First-principles data

formula	symmetry	system	method	result
BC3Fe2	Fmm2	on the lattice of Ru2BC3	PBEsol+DMFT	largest lasting moment of a d shell in the paramagnet 2.126 μB; largest instantaneous moment of a d shell 2.500 μB
CaSb2Sc	I4/mmm	-	r2SCAN	formation energy -0.85 eV/atom